DFT results

formula & space group & system & functional & result \\
\hline
tetragonal Zr$_{3}$GeO$_{8}$ & I$\bar{4}$2m & +1.6% [001] uniaxial strain & HSE06 & mean transverse strain -0.304 % \\
orthorhombic HfZr$_{2}$Pt$_{4}$Ge$_{4}$ & Immm & - & r²SCAN & formation energy -0.8 eV per atom \\